TM gives YbCo2Si2 in Fmmm a density of states within about 0.4 eV of the Fermi energy of 0.442 states/eV per atom.
HSE predicts that Ta2CN in P-6m2 has a density of states within about 0.4 eV of the Fermi energy of 0.420 states/eV per atom.